When the band of the N-C stretch of CH2 bonded to C and N (mixed with the N-C stretch of CH3 bonded to N; skeletal bend at Si bonded to N and three Si; one mode per cell) at the reacting site after the step Si-H* + Hf(NEtMe)4 → Si-NEtMe* + HfH(NEtMe)3 on Si(100)-(2×1), with one H on each dimer atom (1.2 nm² cell) is calculated with rev-vdW-DF2 (remark: the product may have lower forms), the harmonic wavenumber is 1153 cm-1.